Simulation summary

crystal & space group & functional & magnetic moment per atom [μ_B/atom] \\
\hline
NbPtSi & Pnma, no. 62 & r²SCAN & 0.00 \\
ThOsP & I4$_1$md, no. 109 & r²SCAN & 0.00 \\